Calculated properties

Formula	Symmetry	Case	lab value	Method	Remark	Result
Mg5CdS2Se4	P1	-	-	r2SCAN	-	crystal density 3.350 g cm⁻³; mean nearest-neighbor separation 2.497 Å; a-axis lattice constant 7.192 Å; b-axis length 7.193 Å; c-axis length 7.198 Å; ⟨d⟩ from the Mg site to its 4 NNs 2.533 Å
monoclinic Ga4 In2 S3 Te3	Cm	+4.5% shear strain between [010] and [001]	-	r²SCAN+D3(BJ)	-	mean nearest-neighbor separation 2.482 Å; shortest Ga–X distance (X in the first shell) 2.318 Å; longest Ga bond length in the first coordination shell 2.703 Å
orthorhombic Au4 In1 Sb3	Cmmm	-0.75% biaxial strain in the (010) plane	-	MACE-MPA-0 (machine-learned potential)	-	atomic volume 23.6 Å3/atom
triclinic Br1 Cl2 I1	P$\bar{1}$	-	-	r²SCAN+D4	-	formation energy from the elements -0.38 eV atom⁻¹
MgLa3O	Pmmm	-	-	SevenNet-0 (machine-learned potential)	without LO-TO splitting	ω$_{max}$(Γ) 260 cm-1
rhombohedral Al1 F6 Ir1	R$\bar{3}$	-	-	PBEsol	-	effective mass of electrons 3.15 mₑ
trigonal Mg1 Pb5 Se3 Te3	P3m1	on the lattice of Pb5CdSe3Te3	-	HSE06	-	calculated lowest direct bandgap 1.100 eV
cubic C1 Mn8	Fm$\bar{3}$m	-	-	PBEsol+DMFT	-	calculated bandgap 0.00 eV
monoclinic Ba1 La1 Nb1 O6 Sr1	Cm	-	-	r2SCAN	doubtful	effective mass of electrons 1.07 mₑ
cubic Fe1 Hf3	Pm$\bar{3}$n	-	-	PBEsol	not the ground state	formation energy from the elements 0.13 eV atom⁻¹
tetragonal Ge3 Se2 Sn1 Te2	P4mm	-	-	HSE06	-	calculated lowest direct bandgap 0.627 eV
NiAg3	P4/nmm	-	-	EAM (force field)	-	Hill-averaged shear modulus G$_H$ 32.42 GPa; VRH-averaged elastic modulus E 88.28 GPa; elastic constant C$_{11}$ 155.7 GPa; elastic constant C$_{12}$ 67.32 GPa; elastic constant C$_{13}$ 97.46 GPa; elastic constant C$_{33}$ 121.3 GPa
Ga5InP4Sb2	P3m1	-	-	rSCAN	doubtful: it includes the strain energy of another functional's geometry	formation energy from the elements -0.33 eV atom⁻¹
Pb2Ti2O5	P4/mmm	-	-	HSE12s	-	lowest optical phonon frequency at Γ (imaginary shown as negative) -171.2 cm-1
orthorhombic lead diiodide	Pnma	-	PbI2 (CdI2 type, P-3m1): transverse speed of sound = 1.03 km/s (298 K, Hill average of single-crystal elastic constants, Brillouin scattering), Debye temperature = 99.4 K (298 K, from elastic constants, Hill average of single-crystal elastic constants, Brillouin scattering)	PBEsol	-	transverse elastic wave velocity in the polycrystal 0.712 km s⁻¹; Debye characteristic temperature from elastic data 67.89 K
NiAs-type ScTe	P63/mmc	-1% biaxial strain in the (10-10) plane	-	r2SCAN	-	DOS within ~0.2 eV of E$_F$ 0.770 states/eV per atom; strain energy E$_s$ 2.105 meV per atom; average in-plane normal stress (+ tensile, − compressive) -1.183 GPa